Simulation summary

| Formula | Symmetry | System | Method | Remark | Result |
|---|---|---|---|---|---|
| Pb₄Sr₂TeSe₅ | C2 | - | BLYP | doubtful: it includes the strain energy of another functional's geometry | enthalpy of formation -1.06 eV per atom |
| RuSrSi₂(100) surface | P2₁/m | 9.0 Å film | mBEEF | - | theoretical band gap 0.00 eV |
| GeSi₂ | Pmna | substitutional aluminum impurity at the silicon site (next to 4 Si), 1 in 16 | AM05 | doubtful: it includes the strain energy of another functional's geometry | substitution energy E_sub 0.88 eV |
| Rh₈LaMg₃ | Cm | neutral magnesium-on-rhodium antisite (site 4 of 4), 36-atom cell, from the pure elements | SG4 | doubtful: it includes the strain energy of another functional's geometry | formation energy -0.36 eV |